YPdP [P63/mmc] was studied in vdW-DF3-opt2, where its bulk modulus B0 equals 121 GPa.
Zn₂Ru₄ZrGe [P4/mmm] was studied in PBEsol, where its bulk modulus B0 equals 214 GPa.